{"formula": "Y2MnPd3Si4", "sg": "P-4m2", "xc": "r²SCAN", "electric field gradient Vzz at Y [×10²¹ V/m²]": -0.27, "electric field gradient asymmetry η at the yttrium nucleus": 0.14, "electric field gradient Vzz at Mn [×10²¹ V/m²]": 1.10, "electric field gradient asymmetry η at the manganese nucleus": 0.89, "magnitude of the Mn quadrupole coupling constant [MHz]": 8.74, "highest nuclear quadrupole resonance frequency of manganese [MHz]": 2.36}